Simulation summary

When Gd3Au3Sb4 (space group I-43d) is calculated with PBE+U, the lattice constant a is 10.01 Å. In experiments on Gd3Au3Sb4 (I-43d), a = 9.864 Å (Au3Y3Sb4 type).